compound	symmetry	case	functional	remark	result
Ni2GeSi	Pmc21	-	PBE	-	density of states within about 0.2 eV of the Fermi energy 0.302 states/eV per atom
W3SeS5	-	sheet	PBEsol	doubtful: the cell and its end members may not have kept one structure	mixing energy relative to isostructural WS₂ and WSe₂ sheets -0.216 meV atom⁻¹
Ni₂HfSi₂	I4/mmm	-	PBEsol	-	density of states within about 0.2 eV of the Fermi energy 0.524 states/eV per atom
Al₂NP	P3m1	Sn_Al center (4-fold site), under +1% of biaxial strain in the (0001) plane (on the ordered crystal's own axes), 1 in 18	PBEsol	-	cell parameter a 3.490 angstrom; c-axis lattice parameter 5.812 angstrom; mean distance between the dopant and the closest atom 2.143 angstrom; relative change in mean atomic volume 1.235 %